Calculated properties

bilayer of GaSe-type GaInSe2 (Se-In-Ga-Se from the bottom) on SnSe2 in AbC BaaB stacking, sites lettered from the bottom, anions in capitals, strained to a common lattice; HSE06 on r²SCAN+rVV10 geometries (remark: not checked against measurements); vacuum-aligned VBM (upper-side vacuum as zero, at 0.25 of the Γ-to-K path): -6.172 eV; contribution of layer 1 from the bottom to the valence band maximum: 21 %; contribution of layer 2 from the bottom to the valence band maximum: 79 %; CBM energy at the M point referenced to the top-surface vacuum level: -4.862 eV; layer 1 character of the conduction-band minimum (bottom layer = 1): 98 %; layer 2 character of the conduction-band minimum (bottom layer = 1): 2 %
bilayer of MoSiGeN4 (N-Si-N-Mo-N-Ge-N from the bottom) in AbBcBbA BaAcAaB stacking, sites lettered from the bottom, anions in capitals; optB86b-vdW (remark: not checked against measurements); VBM relative to the vacuum level above: -5.900 eV; conduction band edge with respect to the vacuum level above the slab: -5.140 eV
bilayer of GaSe-type GaInS2 (S-In-Ga-S from the bottom) on HfSe2 in AbC BaaB stacking, sites lettered from the bottom, anions in capitals, strained to a common lattice; rev-vdW-DF2 (remark: not checked against measurements); VBM relative to the vacuum level above: -5.418 eV; conduction band edge with respect to the vacuum level above the slab: -4.939 eV
SnSSe (S-Sn-Se from the bottom) on ZrS₂ bilayer in AbC BcA stacking, sites lettered from the bottom, anions in capitals, strained to a common lattice; rev-vdW-DF2 with spin-orbit coupling (remark: not checked against measurements); VB edge position at Γ relative to E_vac on the upper side: -5.869 eV; contribution of layer 1 from the bottom to the valence band maximum: 0.00 %; contribution of layer 2 from the bottom to the valence band maximum: 100 %; CBM energy at the M point referenced to the top-surface vacuum level: -5.337 eV; layer 1 character of the conduction-band minimum (bottom layer = 1): 37 %; layer 2 character of the conduction-band minimum (bottom layer = 1): 63 %